Computed values

amorphous InGaZnO4 of low density (5.53 g/cm³), Ga atom (bonded to 4 O at 1.83 to 1.90 Å) (the highest in coupling of 4 such), defect-free, quenched sample 2 by r2SCAN with semicore states (remark: such values missed their lab check; a learned potential made the glass) → C_Q(⁷¹Ga) 25.3 MHz
an isolated pair of neutral Tl and Pb atoms, lowest electronic state found, relative to the separate atoms by scalar-relativistic Hartree-Fock (remark: not checked against measurements) → E_int at R = 1 Å 436.8 eV, E_int at R = 1.1 Å 282.4 eV
gas-phase reaction HN(CH3)2 + SiCl(OSiH3)3 → HCl + Si(OSiH3)3(N(CH3)2), second reactant: a molecular model of a chloride; surface modeled: silica by ωB97M-V//ωB97X-D3(BJ) → Eckart κ(T) for the highest transition state at T = 100 °C 1, Eckart κ(T) for the highest transition state at T = 200 °C 1, Eckart κ(T) for the highest transition state at T = 300 °C 1, Eckart κ(T) for the highest transition state at T = 400 °C 1
the gas-phase reaction PBr → P + Br by PBE0-D3(BJ) → P-Br bond length to the leaving ligand in the reactant 2.171 Å, total WMBO to the leaving ligand 1.27, relaxed stretching force constant of the bond being broken 256 N/m, Bader fragment charge of the leaving ligand before dissociation -0.39 e, electronic dissociation energy to unrelaxed fragments 297 kJ/mol